Simulation summary

HSE06 gives NaGeBiTe3 [P3m1, no. 156] (under uniaxial strain of +2% in the [0001] direction, other dimensions fixed) a calculated band gap of 1.42 eV. PET-OMat-S (machine-learned potential) predicts that Cd2Cu5S7 [R3m, no. 160] has a volume of 19.8 Å³ per atom. optB88-vdW predicts that SnGeO3 [Cmcm] (remark: doubtful: it relaxed to a cell whose proportions differ from the given one's by over 8%) has a volume of 12.9 Å³ per atom. r2SCAN predicts that AgCu2Bi4 [R-3m] (at 3 GPa) has a density of states within about 0.2 eV of the Fermi level of 0.426 states/eV per atom. LDA gives Zr3Ga2 [P4/mbm, no. 127] a formation energy of -0.60 eV per atom. PBEsol gives Eu2H3Br [P-3m1, no. 164] a calculated band gap of 0.00 eV. HSE06 gives NiAs-type BaO [P63/mmc, no. 194] (12 GPa) a mean electron effective mass of 0.48 electron masses. Experimentally, BaO (phase not stated) at ambient pressure has an electron mass of 0.59 m_e (600 K, Hall mobility). HSE12s predicts that In5GaP2As4 [P4mm, no. 99] has a density of states within about 0.4 eV of the Fermi level of 0.397 states/eV per atom.